First-principles data

According to DFT (r2SCAN), Ge(TeO3)2 (P2_1/c) has a stiffness matrix element C44 of 40.5 GPa, a stiffness matrix element C55 of 35.4 GPa, a stiffness matrix element C66 of 22.8 GPa, a stiffness matrix element C15 of 7.5 GPa, a stiffness matrix element C25 of 2.6 GPa and a stiffness matrix element C35 of 7.8 GPa.
According to DFT (r2SCAN), TiTaRh2 (P4/mmm) has a DOS(E_F) (with SOC) of 0.40 per eV per atom and a cohesion energy calculated with SO coupling of 6.34 eV/atom.